DFT results

According to r2SCAN molecular dynamics, the recoil ejection of P from the surface of bare InP(110) (kick along the outward normal to the P atom, which has 3 P-In bonds to the surface and lies 0.01 Å below the highest atom, 1.47 nm² cell at 0 K, one trajectory after a recoil of 6.791 eV) has a height gained by the phosphorus atom after 100.95 fs of 3.56 Å.